Simulation summary

r²SCAN+rVV10 run on In₅Te₈Zn [C2] finished: stiffness coefficient c11 = 33.1 GPa, stiffness coefficient c12 = 21.4 GPa, stiffness coefficient c13 = 10.8 GPa, stiffness coefficient c22 = 34.1 GPa, stiffness coefficient c23 = 19.3 GPa, stiffness coefficient c33 = 33.0 GPa
r2SCAN meta-GGA run on BaPd3F9 [C2221] finished: net magnetization = 0.00 μB per atom
HSE06 hybrid DFT run on CrCs₂H₆Rb [Fm3̄m] finished: calculated band-gap energy = 4.77 eV
r²SCAN+U run on Ce3NpO8 [R-3m] finished: net magnetization = 0.22 T